DFT results

With r2SCAN on HSE06 geometries, we obtain for N on O's site next to a vacancy of In in InGaZnO4 (P2/m) (Ga and Zn ordered in rows, charge 0, spin 1, on the In site with 6 O at a mean 2.19 Å and the O site with 1 Ga and 3 In at a mean 2.15 Å, about C1 symmetry, nucleus: In with 5 O at 2.09 to 2.26 Å and 1 N at 2.45 Å, 2.45 Å from the atom with the most spin) a quadrupolar coupling constant C$_Q$ of ¹¹⁵In of 203 MHz and an atomic spin population (Voronoi partitioning) of 0.035 electrons.
Calculations on a Si$_{In}$-N$_{O}$ pair in c-In$_2$O$_3$ (charge +3, spin 1/2, on the In site with 6 O at a mean 2.19 Å, about C1 symmetry, nucleus: In with 6 O at 2.12 to 2.31 Å, 3.21 Å from the atom with the most spin) with DD-PBE0 on HSE06 geometries yield a quadrupolar coupling constant C$_Q$ of ¹¹⁵In of 174 MHz and an atomic spin population (Voronoi partitioning) of 0.008 electrons.